Simulation summary

1. TaNbIr4Al6 (I4/mmm): r2SCAN meta-GGA average volume per atom 14.5 Å3/atom